{"compound": "NO adsorption complex on clean Pt(111)", "system": "0.94 intact molecules per nm²", "method": "r2SCAN+rVV10", "remark": "the program warned about an electronic state", "total Bader charge summed over the adsorbate atoms, net of nuclear charge [e]": -0.40, "ΔΦ_ads [eV]": 0.07, "absolute Hirshfeld spin moment of the adsorbate [μ_B]": 0.00}
{"compound": "bond scission in a free PH₂(SiH₃) molecule to form PH₂ and SiH₃", "method": "ωB97M-V//ωB97X-D3(BJ)", "remark": "not checked against measurements", "BDE at 0 K [eV]": 3.06}
{"compound": "wurtzite GaN", "system": "substitutional Ag impurity at the Ga site (AgGa), ground-state structure at each charge state q", "method": "HSE06", "remark": "a doubtful electronic state; not checked against measurements", "Fermi level above E_V at which the stable charge state changes between 0 and -1, for a hydrostatic volume change of -1.5% [eV]": 1.297, "Fermi level above E_V at which the stable charge state changes between 0 and -1, for a hydrostatic volume change of +1.5% [eV]": 1.271, "Fermi level above E_V at which the stable charge state changes between 0 and -1, with +2% biaxial strain in the (001) plane [eV]": 1.119, "thermodynamic transition level (0/-1) relative to the valence band maximum, uniaxial stress along [100] giving +1% strain, energetically preferred orientation [eV]": 1.275}
{"compound": "the gas-phase reaction MoO2Cl2 + HF → MoO2FCl + HCl", "method": "PBE0-D3(BJ)", "remark": "not checked against measurements; the barrier from the reactants' complex may be much higher", "one-step activation enthalpy at 298 K relative to the separated reactants [kJ/mol]": 39.6, "entropy change from separated reactants to the transition state of one step (298 K, 1 bar) [J/(mol K)]": -143}